Calculated properties

According to DFT-PBEsol, a neutral C vacancy in HfTaC2 (R-3m) (28-atom cell, from the pure elements) has a formation energy E_f of 0.94 eV. According to DFT-PBE, the neutral Va_Ta defect in WTaC (P3m1) (cell size N_atoms = 27) has an electronic density of states near the Fermi level (within about 0.4 eV) of 0.443 states/eV per atom. According to DFT (LDA), the (0001) surface of ilmenite-type ZnTiO3 (R-3) (13.8 Å film) (remark: doubtful: it includes the strain energy of another functional's geometry) has a surface energy γ of 0.98 J m-2. At the PBE+D3 level, the (110) surface of rock-salt ZnO (Fm-3m) (4.6 Å film) shows a vacuum work function of 5.01 eV. Measurements on ZnO (P63mc) find a work function of 4.6 eV (catalyst support, n-type). At the DFT-PBE level, the (001) surface plane of fcc Cu (thickness t = 14.3 Å) (remark: doubtful: it includes the strain energy of another functional's geometry) shows a surface energy γ of 1.44 J m-2. Measurements on Cu (fcc, Fm-3m) find a mean surface energy of 1.7 J/m². According to DFT-PBE, ordered Si0.5Sn0.375Ge0.125 (Pm) has a V/N of 26.3 Å3/atom. At the SevenNet-l3i5 (machine-learned potential) level, ordered PbSe0.5Te0.5 (P4/mmm) shows a V/N of 32.9 Å3/atom. At the PBE0@PBE level, the (11-20) surface of Sr2NF (R-3m) (7.6 Å film) shows an electron affinity (EA) of 1.38 eV.